Computed values

compound; space group; functional; energy of mixing from Ga3AsP2 and In3AsP2 in the Cc structure [meV/atom]
InGa2AsP2; Cc; r2SCAN+rVV10; 16.33